DFT results

phenacite-type Ge3N4; GLLB-SC (remark: doubtful); mh* (harmonic average over directions): 7.864 m₀
Cd3Hg2S4Se [I-4m2, No. 119]; v2-sregTM; mh* (harmonic average over directions): 0.172 m₀